Task: estimate the PBEsol, harmonic result for cubic Mg₃Rh₄As [No. 229] (element: As).
Answer: single-axis r.m.s. vibration amplitude of arsenic at 298 K calculated with the PBEsol functional 0.075 Å